Computed values

When triclinic SrAs$_{2}$Se$_{3}$S (P1) is calculated with DFT (PBEsol), the theoretical energy band gap is 0.82 eV.